First-principles data

We ran r2SCAN+rVV10 on Cs2SnSb2 (cesium tin antimonide) (space group Ibam) and found that its density is 4.49 g/cm³, its signed distance to the hull of all other phases (positive above) is -2 meV atom⁻¹ and its cohesive energy is 2.65 eV/atom.